Calculated properties

Formula & System & Functional & Remark & Result \\
\hline
amorphous gallium-zinc oxide (2:1 Ga:Zn) & O atom (bonded to 1 Ga and 2 Zn; 2.95 Å from the defect) at an O vacancy (charge 0; the missing O was bonded to 2 Ga and 1 Zn; nearest metals Ga at 1.2 Å, Ga at 1.5 Å, Zn at 2.7 Å, Ga at 3.5 Å and Zn at 3.6 Å) & HSE06 on r²SCAN geometries & such values missed their lab check; a learned potential made the glass; includes a lasting rearrangement of the glass & ¹⁷O quadrupole coupling constant (C_Q) 4.72 MHz \\
a shorted capacitor of polar (Pca21) Hf0.5Zr0.5O2 (001) between Mo(110) electrodes & 8 cation planes thick, ordered alloy, bcc Mo strained to fit the film, abrupt single-domain model, polarization counted from cubic fluorite, with W in place of the metal of the electrode's first plane at its top interface, polarized toward the top interface & r²SCAN+rVV10 & not checked against measurements & electric field in the film perpendicular to the interfaces (positive in the polarisation direction) 2.4 MV/cm \\
a-In–Ga–Zn–O with cation ratio In:Ga:Zn = 5:1:6 & O atom (bonded to 3 In and 1 Zn at 1.98 to 2.25 Å), defect-free, melt-quenched sample 7 & LAK on r²SCAN geometries & such values missed their lab check; a learned potential made the glass & ¹⁷O quadrupole coupling constant (C_Q) 1.77 MHz \\
a-In–Ga–Zn–O with cation ratio In:Ga:Zn = 1:3:6 & Zn atom (neighbours O at 1.94, 1.98 and 1.98 Å; H at 1.62 Å; nearest metal Zn at 2.78 Å; 1.62 Å from the defect) at an O vacancy holding one H (charge -1; as H on metal; the missing O was bonded to 1 Ga and 3 Zn; nearest metals Zn at 1.7 Å, Ga at 1.8 Å, Zn at 2.1 Å, Zn at 2.1 Å and Ga at 3.4 Å) & DFT (r2SCAN) & not checked against measurements; a learned potential made the glass; it may ionize in a larger cell; metals trap two of the electrons, and in HSE06 such forms are almost never as stable as charge +1; without the cell's charged background, about 0.2 eV higher per unit of positive charge; with the core hole its sign may differ & initial-state zinc 1s core-electron binding energy minus its mean value in the film without defects 0.17 eV; Zn 1s BE shift (initial state only, same atom, defective minus pristine) 0.18 eV \\